Simulation summary

LuNiAl₂ in Cmcm, no. 63, r2SCAN structure, axes a < c < b by HSE06 + Boltzmann transport with a constant mean free path (remark: the same calculation in r2SCAN missed its lab check; so anisotropic that a polycrystal's value can lie far from the mean) -> 295 K Hall concentration (unsigned, from the mean Hall coefficient) 2.22 ×10²² cm⁻³, Hall mobility per nanometre of carrier mean free path (T = 295 K) 1.69 cm²/(V s)
L12 MgAg₃, r2SCAN structure by r2SCAN + Boltzmann transport with a constant mean free path (remark: this method missed its lab check; the bands' parts of the mean Hall coefficient nearly cancel, so unequal scattering could change even its sign) -> 295 K Hall concentration (unsigned, from the mean Hall coefficient) 19.5 ×10²² cm⁻³, Hall mobility per nanometre of carrier mean free path (T = 295 K) 0.372 cm²/(V s)
delta′-niobium nitride in P6₃/mmc, no. 194, r2SCAN structure by HSE06 + Boltzmann transport with a constant mean free path (remark: the same calculation in r2SCAN missed its lab check) -> 295 K Hall concentration (unsigned, from the mean Hall coefficient) 0.897 ×10²² cm⁻³, Hall mobility per nanometre of carrier mean free path (T = 295 K) 2.32 cm²/(V s)
Li₂Sb in P6̄2c, no. 190, r2SCAN structure by PBEsol + Boltzmann transport with a constant mean free path (remark: the same calculation in r2SCAN missed its lab check; may not be converged; so anisotropic that a polycrystal's value can lie far from the mean) -> 295 K Hall concentration (unsigned, from the mean Hall coefficient) 1.57 ×10²² cm⁻³
LaAuAl in Pnma, no. 62, r2SCAN structure, axes b < c < a by r2SCAN + Boltzmann transport with a constant mean free path (remark: this method missed its lab check; the bands' parts of the mean Hall coefficient nearly cancel, so unequal scattering could change even its sign) -> 295 K Hall concentration (unsigned, from the mean Hall coefficient) 6.94 ×10²² cm⁻³, Hall mobility per nanometre of carrier mean free path (T = 295 K) 0.495 cm²/(V s)
hafnium silicon selenide (HfSiSe) in P4/nmm, no. 129, r2SCAN structure by r2SCAN + spin-orbit coupling + Boltzmann transport with a constant mean free path (remark: the same calculation in r2SCAN missed its lab check; so anisotropic that a polycrystal's value can lie far from the mean) -> 295 K Hall concentration (unsigned, from the mean Hall coefficient) 0.331 ×10²² cm⁻³, Hall mobility per nanometre of carrier mean free path (T = 295 K) 5.75 cm²/(V s)
Ag2BiO3 in Pnna, r2SCAN structure, axes a < b < c by PBEsol + Boltzmann transport with a constant mean free path (remark: the same calculation in r2SCAN missed its lab check; its Fermi surface is small, so slight doping could change this greatly; so anisotropic that a polycrystal's value can lie far from the mean) -> 295 K Hall concentration (unsigned, from the mean Hall coefficient) 0.0572 ×10²² cm⁻³, Hall mobility per nanometre of carrier mean free path (T = 295 K) 6.81 cm²/(V s)
antiperovskite Sc₃InN, r2SCAN structure by HSE06 + Boltzmann transport with a constant mean free path (remark: the same calculation in r2SCAN missed its lab check) -> 295 K Hall concentration (unsigned, from the mean Hall coefficient) 1.56 ×10²² cm⁻³, Hall mobility per nanometre of carrier mean free path (T = 295 K) 2.01 cm²/(V s)
LuCu4Al8 in I4/mmm, r2SCAN structure by r2SCAN + spin-orbit coupling + Boltzmann transport with a constant mean free path (remark: the same calculation in r2SCAN missed its lab check) -> 295 K Hall concentration (unsigned, from the mean Hall coefficient) 7.42 ×10²² cm⁻³, Hall mobility per nanometre of carrier mean free path (T = 295 K) 0.492 cm²/(V s)
PtTe in R-3m, r2SCAN structure by HSE06 + Boltzmann transport with a constant mean free path (remark: the same calculation in r2SCAN missed its lab check; without dispersion, so weakly bound layers or chains may lie too far apart) -> 295 K Hall concentration (unsigned, from the mean Hall coefficient) 3.62 ×10²² cm⁻³, Hall mobility per nanometre of carrier mean free path (T = 295 K) 1.39 cm²/(V s)
Zr₃As₂ in Pnma, no. 62, r2SCAN structure, axes b < c < a by HSE06 + Boltzmann transport with a constant mean free path (remark: the same calculation in r2SCAN missed its lab check) -> 295 K Hall concentration (unsigned, from the mean Hall coefficient) 1.16 ×10²² cm⁻³, Hall mobility per nanometre of carrier mean free path (T = 295 K) 1.67 cm²/(V s)
NaAlSi in P4/nmm, no. 129, r2SCAN structure by r2SCAN + Boltzmann transport with a constant mean free path (remark: this method missed its lab check; so anisotropic that a polycrystal's value can lie far from the mean) -> 295 K Hall concentration (unsigned, from the mean Hall coefficient) 0.0411 ×10²² cm⁻³, Hall mobility per nanometre of carrier mean free path (T = 295 K) 18.4 cm²/(V s)
B32 sodium thallide, r2SCAN structure by r2SCAN + spin-orbit coupling + Boltzmann transport with a constant mean free path (remark: the same calculation in r2SCAN missed its lab check; the lattice has imaginary phonons at 295 K in one or more functionals) -> 295 K Hall concentration (unsigned, from the mean Hall coefficient) 0.121 ×10²² cm⁻³, Hall mobility per nanometre of carrier mean free path (T = 295 K) 6.63 cm²/(V s)
BaZn₂Sn₂ in P4/nmm, no. 129, r2SCAN structure by HSE06 + Boltzmann transport with a constant mean free path (remark: the same calculation in r2SCAN missed its lab check; may not be converged; so anisotropic that a polycrystal's value can lie far from the mean) -> 295 K Hall concentration (unsigned, from the mean Hall coefficient) 0.634 ×10²² cm⁻³, Hall mobility per nanometre of carrier mean free path (T = 295 K) 4.00 cm²/(V s)
Mg₄Ir₇As₆ in Im3̄m, no. 229, r2SCAN structure by HSE06 + Boltzmann transport with a constant mean free path (remark: the same calculation in r2SCAN missed its lab check) -> 295 K Hall concentration (unsigned, from the mean Hall coefficient) 0.973 ×10²² cm⁻³, Hall mobility per nanometre of carrier mean free path (T = 295 K) 2.21 cm²/(V s)
CaPdPb in Pnma, no. 62, r2SCAN structure, axes b < a < c by r2SCAN + spin-orbit coupling + Boltzmann transport with a constant mean free path (remark: the same calculation in r2SCAN missed its lab check) -> 295 K Hall concentration (unsigned, from the mean Hall coefficient) 5.74 ×10²² cm⁻³, Hall mobility per nanometre of carrier mean free path (T = 295 K) 0.491 cm²/(V s)